Calculated properties

| Crystal | Symmetry | System | Theory | Remark | Result |
|---|---|---|---|---|---|
| c-indium oxide | - | Si-N pair (SiIn–NO), lowest-energy structure taken separately for each charge | DFT-r2SCAN | the supercell may bias an open shell's anisotropy; not checked against measurements | lowest principal value of the elastic dipole tensor for q = +3, EF = E_VBM (positive = expansive) -5.9 eV; P2 (principal elastic dipole components ordered P1 ≤ P2 ≤ P3, positive = expansive), q = +3, EF = E_VBM -0.4 eV; highest principal component of the elastic dipole tensor, P_max (charge state +3, Fermi level at the valence band maximum, positive for expansion of the host) 7.2 eV |
| alpha-Al2O3 | R-3c | Hg on Al's site, charge +2, spin 1/2, about C1 symmetry, nucleus: O with 3 Al at 1.89 to 2.02 Å and 1 Hg at 2.00 Å, 2.82 Å from the atom with the most spin | DFT-HSE06 | - | ¹⁷O Fermi contact term -6.51 MHz; anisotropic part b of the ¹⁷O hyperfine interaction (A∥ = a_iso + 2b) -7.52 MHz; oxygen-17 quadrupole coupling constant (QCC) -10.4 MHz; ηQ 0.31; atomic spin population (Voronoi partitioning) 0.037 electrons; net s-electron spin within the atom's projector augmented-wave sphere 0.001 electrons |
| a-In-Ga-O (cation ratio In:Ga = 1:1) | - | In atom (bonded to 6 O; 2.34 Å from the defect) at an O vacancy (charge 0; the missing O was bonded to 1 In and 2 Ga; nearest metals Ga at 1.5 Å, Ga at 1.7 Å, In at 2.3 Å, In at 3.5 Å and In at 3.6 Å) | DFT-r2SCAN | not checked against measurements; a learned potential made the glass; with the core hole its sign may differ | initial-state ΔBE(In 1s) vs. the In mean in the defect-free film 0.01 eV; In 1s binding energy shift in the initial-state approximation, relative to the same atom without the defect -0.04 eV |
| 2H-WSe₂:Ti (P63/mmc, [Ti] = 6.7×10²⁰ cm⁻³, 4.17% of W sites) | - | layered bulk crystal, periodic neutral dopants, pristine r2SCAN+rVV10 cell, no SOC | r2SCAN on r2SCAN+rVV10 geometries | the same calculation in HSE06 missed its lab check | calculated Eg(doped) − Eg(undoped), taken between host-like band edges -0.095 eV |
| HfN (hafnium nitride) | Fm-3m, cubic | Ir diffusion via vacancies, substituting for Hf, as a complex with a vacant Hf site | optB86b-vdW on r2SCAN geometries | not checked against measurements; activation energies built on it missed their lab check | migration barrier in all three dimensions 2.83 eV; maximum saddle-point energy of the dopant-moving jumps, with the lowest dopant–vacancy pair as zero 0.73 eV |
| amorphous Hf2Si2O5N2 | - | one He atom, at one cell's bottleneck, in a ring of 2 Hf, 2 Si, 2 N and 2 O atoms, centred 1.84 Å from the nearest atom of the undisturbed glass, closest contact He to O 2.06 Å | PBE0-D3(BJ) on r2SCAN+rVV10 geometries | not checked against measurements; a learned potential made the glass; a structure isn't fully relaxed | diffusion energy barrier ΔE_diff (top of the easiest pathway through the glass, with the lowest-energy site as zero) 1.57 eV |
| the aqueous cleavage of the Hf-O bond of Hf(OH)3-OHf(OH)3 (a cluster model of HfO2) by OH⁻ | - | 4 further explicit waters, etchant at 1 mol/L, hydrolysis | ωB97M-V/C-PCM//B3LYP-D4 | this method missed its lab check; includes the metal's uptake of water; the metal may hold too few waters; forms with a further bridge, which can be much lower, were left out | ΔG(separated reactants → reactant complex) at 25 °C -210.4 kJ/mol; ΔGTS relative to the free reactants for Hf–O bond scission at 25 °C -157.1 kJ/mol; ΔG of the product complex vs. separated reactants (25 °C) -192.3 kJ/mol |
| the reaction Co(CH3C(O)CC(CH3)O)(acac)* → Co(acac)* + CH3C(O)CC(CH3)O* on Co/Si-terminated CoSi2(110) | - | acac: acetylacetonate | rev-vdW-DF2 | the barrier may be too low, as DFT didn't follow the whole path; the barrier may be far too high, as the path may not begin at the reactant's lowest pose | TS Co···C distance (bond cleavage) 2.62 Å; ν_imag of the transition state (magnitude, slab frozen) 25 cm⁻¹; net Bader charge on the adsorbate in the activated complex -2.99 e; ZPE correction to Ea,fwd -0.02 eV |